Simulation summary

With r2SCAN meta-GGA, we obtain for MgZn5O6 in P-3m1 a unit cell dimension a of 3.012 angstrom, a c of 14.74 angstrom, a density of 6.415 g/cm3, an avg. NN distance r_NN of 2.125 angstrom, a distance from oxygen to the closest atom in its first coordination shell of 2.103 angstrom and a distance from O to its farthest first-shell neighbor of 2.141 angstrom.

With AM05, we obtain for ZrLi2K2Se4 in C222 a theoretical E_gap of 2.26 eV.

Calculations on C54-TiSi2 (+1.6% biaxial strain in the (100) plane) with mBEEF yield an average DOS within approximately ±0.2 eV of the Fermi level of 0.363 states/eV per atom.

With r2SCAN meta-GGA, we obtain for ZrSrSi2O7 in C2 (+2% biaxial strain in the (001) plane) (remark: without LO-TO splitting) a top zone-centre optical mode of 968 cm^-1.

With DFT (PBEsol), we obtain for AlZr3C in Pm-3m an average DOS within approximately ±0.2 eV of the Fermi level of 0.451 states/eV per atom, a G_H of 85.42 GPa, a polycrystalline Young's modulus (Hill) of 214.2 GPa, an elastic stiffness c11 of 297.9 GPa, an elastic stiffness c12 of 68.70 GPa and an elastic stiffness c44 of 70.07 GPa.

Calculations on AuPAs in P3m1 with rMS-RPBEl yield a cell volume per atom of 17.6 Å³/atom.

Calculations on Al7GaBa2 in P-4m2 with HSE03 yield a cell volume per atom of 23.4 Å³/atom.

Calculations on In4ZnCdO8 in R3m (+0.8% biaxial strain in the (0001) plane) with r2SCAN+rVV10 yield a strain energy per atom of 1.355 meV per atom and an average in-plane stress (tensile positive) of 2.054 GPa.

Calculations on B32 AlLi (+1.5% biaxial strain in the (110) plane) with DFT (PBEsol) yield an average DOS within approximately ±0.2 eV of the Fermi level of 0.198 states/eV per atom, an avg. Fermi velocity v_F of 5.498 10⁵ m/s, a direction-averaged Drude plasma frequency of 3.116 eV, an orientationally averaged ρλ figure of merit of 30.89 10⁻¹⁶ Ω m², a strain energy per atom of 2.479 meV per atom and an average in-plane stress (tensile positive) of 1.722 GPa.

With SevenNet-l3i5 (machine-learned potential), we obtain for Ga2MgSr in R3m a G_H of 12.66 GPa, a polycrystalline Young's modulus (Hill) of 32.63 GPa, an elastic stiffness c11 of 54.13 GPa, an elastic stiffness c12 of 31.69 GPa, an elastic stiffness c13 of 15.21 GPa and an elastic stiffness c33 of 25.48 GPa.

With r2SCAN+D3(BJ), we obtain for PH4Br in P4/nmm (+1.5% shear strain between [100] and [001]) a frequency of the lowest Γ-point optical mode (negative values denote imaginary frequencies) of 62.46 cm^-1.

With r2SCAN+D4, we obtain for Ga2CaSiP3N in Cm (remark: doubtful) a direction-averaged hole mass m_h (harmonic mean) of 0.636 m0.